We ran r²SCAN on rock-salt BaS (Fm-3m) (+1% biaxial strain in the (001) plane) and found that its harmonic average of the effective mass of holes over crystal directions is 0.608 mₑ.
When Rb₂FBr (No. 127) (uniaxial [100] strain of +1%, laterally clamped) is calculated with GGA-PBE (remark: doubtful), the harmonic average of the effective mass of holes over crystal directions is 1.130 mₑ.
When cubic strontium titanium oxide (at a pressure of 6 GPa) is calculated with revPBE (remark: doubtful), the harmonic average of the effective mass of holes over crystal directions is 1.184 mₑ.
We ran GGA-PBE on rock-salt potassium bromide (at a pressure of 2 GPa) and found that its harmonic average of the effective mass of holes over crystal directions is 1.185 mₑ.
When Sc₂GeSnO₆ (No. 146) is calculated with r²SCAN, the harmonic average of the effective mass of holes over crystal directions is 2.257 mₑ.
When ScNaK₂F₆ (No. 123) (under biaxial strain of +1.6% in the (110) plane, other dimensions fixed) is calculated with DFT-LDA (remark: doubtful), the harmonic average of the effective mass of holes over crystal directions is 8.890 mₑ.
When CrO3 (Ama2) (+1.6% biaxial strain in the (010) plane, other dimensions held) is calculated with DFT-LDA (remark: doubtful), the harmonic average of the effective mass of holes over crystal directions is 2.601 mₑ.
We ran PBEsol+D3 on lithium selenogallate (No. 122) and found that its harmonic average of the effective mass of holes over crystal directions is 0.414 mₑ.